{"formula": "LiGeTaO5", "sg": "C2/c", "xc": "r²SCAN", "mean distance d_avg of the 7 nearest atoms from the Li site [Å]": 2.520}